DFT results

| crystal | space group | functional | average Ca Bader charge [e] | average Pd Bader charge [e] | average Pt Bader charge [e] | average Ga Bader charge [e] |
|---|---|---|---|---|---|---|
| CaPdPtGa<sub>2</sub> | I-4m2, no. 119 | r²SCAN | 1.44 | -0.59 | -1.10 | 0.12 |